Calculated properties

With rev-vdW-DF2, we obtain for a free-standing 2D crystal of ordered Hf0.25Zr0.75Se2 (space group #166) (2-layer stack) an E_vac − E_VBM of 5.78 eV.

With DFT (PBEsol), we obtain for Y4CS2 (space group #65) a mean atomic volume of 21.9 Å³ per atom.

Calculations on a neutral missing N atom (7-fold site) in NbTiZr2N4 (space group #187) (periodic cell with 72 atoms) with DFT (PBEsol) yield a N(E) within ~0.4 eV of EF of 0.356 states/eV per atom.

Calculations on the (11-20) AlZnAu2Mg surface (space group #156) (4.4 Å thick film) with DFT (r2SCAN) yield an average nearest-neighbor distance ⟨dNN⟩ of 2.595 Å, a height difference between the highest and lowest nuclei in the film of 2.438 Å and a shortest nearest-neighbor distance of 2.554 Å.